DFT results

[r²SCAN+rVV10] O at an interstitial site near the interface between the WS2 monolayer and its amorphous HfO2 overlayer, 0.3 Å into the monolayer WS2 from interface 1, bonded to 3 Hf at charge +1, bonded to 3 Hf at charge -2, Fermi level at the VBM of monolayer WS2, against O2 molecules (remark: one site in one model; includes a wider rearrangement of the stack; the defect moves or rebonds away from this site; not converged with the cell's size; not checked against measurements): formation energy for a defect charge of 0 = -0.73 eV
[optB88-vdW//rev-vdW-DF2] Al(CH3) adsorbed on Al/Rh-terminated RhAl(110) precovered with 4.0 Cl per nm², 1.01 nm² cell (remark: the same calculation in rev-vdW-DF2 missed its lab check on clean surfaces): E_f [reference phases: Al(s), CH4(g), H2(g)] = -1.03 eV, change in E_ads with respect to the pristine surface (positive = less strongly bound) = 0.00 eV
[RPBE//rev-vdW-DF2] RuHCl(CO)3 adsorbed on the Al/Ru termination of RuAl(110) (remark: the same calculation in rev-vdW-DF2 missed its lab check): formation energy w.r.t. Ru(s) + CH4(g) + H2O(g) + HCl(g) + H2(g) = 3.86 eV
[DD-PBE0] O interstitial defect in a low-density amorphous InGaZnO4 network (4.75 g cm⁻³), at a site where it rests at charge 0 as a peroxide ion, with O bonded to Ga at 1.90 Å, In at 2.28 Å, and O bonded to Zn at 2.15 Å, In at 2.25 Å, In at 2.26 Å, Fermi level at the conduction band minimum, against ½O2 (remark: a learned potential made the glass; not checked against measurements, and a related check on crystals missed; one site in one model; includes a lasting rearrangement of the glass): energy of formation for charge state -2 = -2.97 eV
[HISS] Al vacancy near the interface of a SiO2 layer on the polar faces of Al0.25Ga0.75N, 3.9 Å into the Al0.25Ga0.75N from interface 2, the N face, (000-1), of Al0.25Ga0.75N against SiO2, at a site bonded to 4 N, Fermi level at the VBM of Al0.25Ga0.75N, against fcc Al (remark: one site in one model; a broken-symmetry spin state; a hybrid's energy for a metal is a doubtful reference; not checked against measurements): formation energy for a defect charge of +1 = 8.49 eV
[r2SCAN] H interstitial near the o-HfO2(100)/a-SiO2 interface, 0.9 Å into the amorphous SiO2 from interface 1, bonded to 1 O at charge +1, bonded to 1 Si at charge -1, Fermi level at the VBM of orthorhombic HfO2, against H2 molecules (remark: one site in one model; not checked against measurements): formation energy for a defect charge of +1 = -2.86 eV, formation energy for a defect charge of -1 = 3.40 eV
[optB88-vdW//rev-vdW-DF2] CH3CHI adsorbed on the (111) face of iridium already covered with 1.9 cyclopentadienyl ligands per square nanometer, cell cross-section 1.61 nm^2 (remark: the same calculation in rev-vdW-DF2 missed its lab check on clean surfaces; the layer has a lower arrangement that the search missed): formation energy referenced to gas-phase CH4, HI and H2 = 0.61 eV
[RPBE//rev-vdW-DF2] NH2 adsorbed on Ru(0001) precovered with 2.9 CH2CHCH2 per nm², 1.02 nm² cell (remark: the same calculation in rev-vdW-DF2 missed its lab check on clean surfaces): formation energy referenced to gas-phase NH3 and H2 = 0.14 eV, change in E_ads with respect to the pristine surface (positive = less strongly bound) = 0.32 eV
[RPBE//rev-vdW-DF2] CH3CHI adsorbed on Rh(111) precovered with 3.0 CH2CHCH2 per nm², 1.01 nm² cell (remark: the same calculation in rev-vdW-DF2 missed its lab check on clean surfaces; the layer rearranges into a higher form than its reference, and a lower one may exist; an adsorbed state may be short-lived): formation energy referenced to gas-phase CH4, HI and H2 = 3.23 eV
[HISS] Si substituting for Hf near the a-HfO2/a-InGaZn4O7 interface, 1.0 Å into the amorphous HfO2 from interface 1, at a site bonded to 7 O, Fermi level at the VBM of amorphous InGaZn4O7, against Si and hcp Hf (remark: one site in one model; includes a wider rearrangement of the stack; a hybrid's energy for a metal is a doubtful reference; not checked against measurements): formation energy for a defect charge of 0 = 2.23 eV
[PBEsol on r²SCAN geometries] HfC (Fm-3m), neutral Hf vacancy, rich limits set by the pure elements or spontaneous vacancies, ignoring other compounds (remark: not checked against measurements; the vacancy reconstructs): defect formation energy (Hf-rich) = 8.21 eV, defect formation energy (C-rich) = 7.00 eV
[HSE06] interstitial O near the interface of ZrO2/SiO2 on Si(001), 0.2 Å into the amorphous SiO2 from interface 3, the second interface of SiO2 with ZrO2, bonded to 1 O + 2 Zr at charge 0, bonded to 2 Zr at charge -2, Fermi level at the VBM of Si, against O2 molecules (remark: one site in one model; not checked against measurements): formation energy for a defect charge of 0 = 0.95 eV
[r2SCAN] Zn substituting for Al near the a-Al2O3/a-InGa3Zn2O8 interface, 1.5 Å into the amorphous Al2O3 from interface 1, at a site bonded to 4 O, Fermi level at the VBM of amorphous InGa3Zn2O8, against hcp Zn and fcc Al (remark: one site in one model; not checked against measurements): formation energy for a defect charge of -1 = 5.70 eV
[HSE06] near-interface In_As in the HfO2/In-terminated InAs(001) system, 8.2 Å into the InAs from interface 1, the upper cation-terminated (001) face of InAs against HfO2, at a site bonded to 4 In, Fermi level at the VBM of InAs, against tetragonal In and grey As (remark: one site in one model; includes a wider rearrangement of the stack; a hybrid's energy for a metal is a doubtful reference; not checked against measurements): formation energy for a defect charge of +3 = 2.61 eV
[r²SCAN+rVV10//rev-vdW-DF2] Co(CH3C(O)CC(CH3)O)(acac) adsorbed on Co/Si-terminated CoSi2(110), acac: acetylacetonate (remark: the same calculation in rev-vdW-DF2 missed its lab check): formation energy (reference phases: Co(s), CH4(g), H2O(g), H2(g)) = 10.20 eV
[r2SCAN] O vacancy near the interface of HfO2/SiO2 on the (001) surface of Si, 2.8 Å into the amorphous HfO2 from interface 3, the second interface of SiO2 with HfO2, at a site bonded to 4 Hf, Fermi level at the VBM of Si, against O2 molecules (remark: one site in one model; the defect moves or rebonds away from this site; a lower structure may be missing; not checked against measurements): formation energy for a defect charge of +2 = 5.55 eV
[optB88-vdW//rev-vdW-DF2] Ni(CH3CH(CH3)NCHCHNC(CH3)CH3) adsorbed on Ni/Si-terminated NiSi(010) (axes b < a < c) (remark: the same calculation in rev-vdW-DF2 missed its lab check): formation energy (reference phases: Ni(s), CH4(g), NH3(g), H2(g)) = 4.92 eV
[rev-vdW-DF2] CH3CH on aluminum-terminated D0₂₃-structured ZrAl3(110) (remark: this method missed its lab check): formation energy referenced to gas-phase CH4 and H2 = 1.11 eV
[r²SCAN+rVV10//rev-vdW-DF2] adsorbed COOH on ZrSi2(021) (axes c < a < b) with Si termination (remark: the same calculation in rev-vdW-DF2 missed its lab check): formation energy referenced to gas-phase H2O, CH4 and H2 = 1.06 eV
[rev-vdW-DF2] C adsorbed on the Al/Co-terminated (110) surface of CoAl with 4.4 preadsorbed N atoms per nm², cell cross-section 0.91 nm^2 (remark: this method missed its lab check on clean surfaces; the program warned about an electronic state): formation energy referenced to gas-phase CH4 and H2 = 2.13 eV, change in E_ads with respect to the pristine surface (positive = less strongly bound) = 0.66 eV
[HISS] H_i in the interfacial region of HfO2 on Ge(001), 0.2 Å into the Ge from interface 1, the upper (001) face of Ge against HfO2, bonded to 1 O at charge +1, bonded to 1 O at charge -1, Fermi level at the VBM of Ge, against H2 molecules (remark: one site in one model; includes a wider rearrangement of the stack; not checked against measurements): formation energy for a defect charge of +1 = -2.31 eV
[r²SCAN+rVV10//rev-vdW-DF2] AlH2/Ni2Al3(10-11) (Al-terminated) (remark: the same calculation in rev-vdW-DF2 missed its lab check): ΔE_form with Al(s) and H2(g) as reference states = -0.57 eV
[HSE06] interstitial H in amorphous In-Hf-Zn oxide (In:Hf:Zn = 3:1:2), mean over sites, Fermi level at the conduction band minimum, against ½H2 (remark: a learned potential made the glass; not checked against measurements): energy of formation for charge state +1 = -0.48 eV, energy of formation at charge -1, taking only the hydride form for charge -1 = 0.70 eV
[r²SCAN+rVV10//rev-vdW-DF2] Al(C2H5)3Cl on Al/Cu-terminated η2-CuAl(001) (axis setting b < c < a) (remark: the same calculation in rev-vdW-DF2 missed its lab check): formation energy (reference phases: Al(s), CH4(g), HCl(g), H2(g)) = 1.53 eV
[r²SCAN+rVV10//rev-vdW-DF2] SiCl2F adsorbed on the Si/Ti termination of Ti5Si3(0001) (remark: the same calculation in rev-vdW-DF2 missed its lab check; run without spin, with rev-vdW-DF2's change with spin added; the program warned about an electronic state): formation energy relative to HF(g), SiH4(g), HCl(g) and H2(g) = -5.43 eV
[r²SCAN+rVV10//rev-vdW-DF2] atomic Ti adsorbed on Al-terminated γ-TiAl(110) precovered with 15.3 Al per nm², cell cross-section 1.37 nm^2 (remark: the same calculation in rev-vdW-DF2 missed its lab check on clean surfaces; the energy of spin polarization is rev-vdW-DF2's; the slab's lower magnetic state isn't used): formation energy referenced to solid Ti = 0.64 eV, change in E_ads with respect to the pristine surface (positive = less strongly bound) = 0.03 eV
[r2SCAN] O_i in the interfacial region of HfO2 on Si(001), 0.7 Å into the Si from interface 1, the upper (001) face of Si against HfO2, bonded to 2 Hf + 1 Si at charge 0, bonded to 3 Hf at charge -2, Fermi level at the VBM of Si, against O2 molecules (remark: one site in one model; includes a wider rearrangement of the stack; its rebonding leaves an atom further out short of a bond; not converged with the cell's size; its depth differs with its charge; not checked against measurements): formation energy for a defect charge of -1 = -1.98 eV
[r2SCAN] Ga vacancy (V_Ga) near the heterojunction of pseudomorphic Al0.25Ga0.75N with GaN(0001), 6.1 Å into the Al0.25Ga0.75N from interface 2, the N face, (000-1), of GaN against Al0.25Ga0.75N, at a site bonded to 4 N, Fermi level at the VBM of GaN, against α-Ga (remark: one site in one model; a broken-symmetry spin state; not checked against measurements): formation energy for a defect charge of +1 = 7.51 eV
[r²SCAN+rVV10//rev-vdW-DF2] Cu(cod) adsorbed on Al/Cu-terminated θ-CuAl2(101), cod: 1,5-cyclooctadiene (remark: the same calculation in rev-vdW-DF2 missed its lab check): E_f [reference phases: Cu(s), CH4(g), H2(g)] = 8.36 eV
[HSE06] substitutional Hf on the Si site near the Si3N4 surface covered with SiO2, 1.3 Å into the amorphous SiO2 from interface 2, at a site bonded to 1 N + 3 O, Fermi level at the VBM of amorphous Si3N4, against hcp Hf and Si (remark: one site in one model; a hybrid's energy for a metal is a doubtful reference; not checked against measurements): formation energy for a defect charge of 0 = -1.19 eV
[HISS] As vacancy in the interfacial region of pseudomorphic In0.5Al0.5As on In0.5Ga0.5As(001), 2.2 Å into the In0.5Al0.5As from interface 1, at a site bonded to 2 Al + 2 In, Fermi level at the VBM of In0.5Ga0.5As, against grey As (remark: one site in one model; not checked against measurements): formation energy for a defect charge of +3 = 3.09 eV, formation energy for a defect charge of +2 = 3.22 eV, formation energy for a defect charge of +1 = 2.81 eV, formation energy for a defect charge of 0 = 3.88 eV, formation energy for a defect charge of -1 = 4.88 eV
[HISS] HfO2/GaAs(110) with Ga_As near the interface, 7.3 Å into the GaAs from interface 1, the upper (110) face of GaAs against HfO2, at a site bonded to 4 Ga, Fermi level at the VBM of GaAs, against α-Ga and grey As (remark: one site in one model; a hybrid's energy for a metal is a doubtful reference; not checked against measurements): formation energy for a defect charge of +2 = 3.03 eV, formation energy for a defect charge of +1 = 2.85 eV, formation energy for a defect charge of 0 = 2.96 eV, formation energy for a defect charge of -1 = 3.42 eV, formation energy for a defect charge of -2 = 4.25 eV